Calculations on Ta2Se (space group C2/m) with r2SCAN yield a heat of formation of -0.49 eV atom⁻¹.

Calculations on CsYTiNbO6F (space group P21) with HSE06 yield a heat of formation of -3.13 eV atom⁻¹.

With r2SCAN, we obtain for monoclinic Sr3Si2O7 (space group P21/c, no. 14) a heat of formation of -3.28 eV atom⁻¹.

Calculations on monoclinic Mg3Ta4O12F2 (space group P21/c, no. 14) with r2SCAN yield a heat of formation of -3.21 eV atom⁻¹.

Calculations on monoclinic Cs5LaBi4Te10 (space group C2/m, no. 12) with r²SCAN+rVV10 yield a heat of formation of -0.94 eV atom⁻¹.

With r2SCAN, we obtain for trigonal ZnBe2S3 (space group P31, no. 144) a heat of formation of -1.12 eV atom⁻¹.

With r2SCAN, we obtain for AgCuIn2Se4 (space group I-4) a heat of formation of -0.54 eV atom⁻¹.

With r2SCAN, we obtain for MgPd2Pt5 (space group I4/mmm) a heat of formation of -0.35 eV atom⁻¹.

Calculations on orthorhombic Ir2Zn2B (space group Immm, no. 71) with r2SCAN yield a heat of formation of -0.33 eV atom⁻¹.

With r2SCAN, we obtain for rhombohedral Ti3Co4Be7Si (space group R-3m, no. 166) a heat of formation of -0.29 eV atom⁻¹.

Calculations on monoclinic BaSrMg2Ta2N6 (space group P2/c, no. 13) with r2SCAN yield a heat of formation of -1.33 eV atom⁻¹.

Calculations on CsSc4N2Te3 (space group P4/mmm) with r2SCAN yield a heat of formation of -1.47 eV atom⁻¹.